crystal  symmetry  case  theory  remark  result
Si  -  monovacancy adjacent to substitutional germanium, spin magnetic moments of 1 and 0 μB in charge states +1 and 0, respectively  HSE06 + one-dimensional multiphonon theory  the spin is unsure; a lower electronic state was found; such values missed their lab check badly, and real capture can be far faster  direct nonradiative multiphonon hole capture cross section at T = 150 K, initial charge state 0 2e-14 cm²; direct nonradiative multiphonon hole capture cross section at T = 450 K, initial charge state 0 2.4e-14 cm²
InGaZnO4  P2/m, monoclinic  fluorine interstitial adjacent to the fluorine interstitial, no cation disorder, net spin moment 1 μB in charge state -1 and 0 μB in charge state -2, charge state -2 being a metastable configuration  HSE06 + one-dimensional multiphonon theory  one charge is never the lowest (negative U); other routes probably dominate; such values missed their lab check badly, and real capture can be far faster  direct nonradiative multiphonon hole capture cross section at T = 150 K, initial charge state -2 3.9e-16 cm²; direct nonradiative multiphonon hole capture cross section at T = 450 K, initial charge state -2 9e-16 cm²; direct multiphonon rate coefficient for hole capture at T = 300 K into the defect with initial charge q = -2 4.2e-09 cm³/s; local Arrhenius activation energy of the cross-section for capturing a hole at charge -2, near 300 K 0.03 eV